First-principles data

Al4GeO8 (C2/m) | DFT (LDA) | volume: 9.6 Å³ per atom
LaWAs3 (R-3c) | PET-MAD-S 1.6 (machine-learned potential) | volume: 22.8 Å³ per atom
HfGeSi2O8 (Pm), ε_biax = +3% in the (010) plane | PET-OMAD-S (machine-learned potential) | volume: 9.7 Å³ per atom
Sn3Si5 (Pm) | PET-OMAD-S (machine-learned potential) | volume: 24.9 Å³ per atom
SnWS2Se2 (P-6m2) | PBE+D3(BJ) | volume: 20.7 Å³ per atom
MnFeGa4O8 (F-43m), -3.6% uniaxial strain along [110] | DFT-r2SCAN (remark: not the ground state) | volume: 10.7 Å³ per atom
In2Ga3AuAs6 (P3m1) | PET-OMAD-S (machine-learned potential) | volume: 24.7 Å³ per atom
In2GaAlSb4 (Cm), ε_biax = +1.5% in the (001) plane | DFT-PBE | volume: 33.8 Å³ per atom
CuPt-ordered Ga2PAs | SevenNet-l3i5 (machine-learned potential) | volume: 22.1 Å³ per atom
ScGaN2 (P4/mmm) | DFT-PBEsol | volume: 10.4 Å³ per atom
AgBSi (P63/mmc), 5 GPa | DFT-PBEsol | volume: 13.2 Å³ per atom
GeSi2O6 (C222), ε_biax = -0.8% in the (010) plane | rigid-ion Morse (force field) | volume: 14.8 Å³ per atom
Cd3ZnS3Se (Pm) | Stillinger-Weber (force field) | volume: 24.3 Å³ per atom
Cd3TeO6 (P21/c), -1.5% biaxial strain in the (010) plane | PET-MAD-S 1.6 (machine-learned potential) | volume: 12.3 Å³ per atom
Li4MnF7 (F-43m) | DFT-PBEsol | volume: 12.3 Å³ per atom
ZrTiH2 (Pmmm), +1% uniaxial strain along [010] | SevenNet-0 (machine-learned potential) | volume: 11.5 Å³ per atom
CdZn4Se5 (R3m) | DFT-PBEsol | volume: 23.5 Å³ per atom
Ag4FCl3 (P4/mmm) | GFN1-xTB (tight binding) | volume: 20.2 Å³ per atom
Hf2CoPt3Si4 (P-4m2), ε_biax = +4.5% in the (001) plane | MACE-MPA-0 (machine-learned potential) | volume: 15.9 Å³ per atom
YLaCl6 (P-6) | DFT-PBEsol | volume: 24.3 Å³ per atom
Ga3AlP3As (P3m1) | DFT-PBEsol | volume: 20.8 Å³ per atom
Mo4Te7S (Cm), ε_biax = +1.5% in the (001) plane | rev-vdW-DF2 | volume: 25.1 Å³ per atom
Hf7V (P-6m2), ε_biax = +1% in the (0001) plane | PET-OMAD-S (machine-learned potential) | volume: 20.9 Å³ per atom
CoRu3Si4 (Pm), +1.5% strain applied along the [100] axis | CHGNet 0.3.0 (machine-learned potential) | volume: 13.1 Å³ per atom